First-principles data

At the DFT-r2SCAN level, TiAl2 intermetallic (Cmcm) (cell parameters taken from MoAl2) shows an average nearest-neighbor distance ⟨dNN⟩ of 2.605 Å and an average distance from the Ti site to its 12 nearest neighbors of 2.784 Å.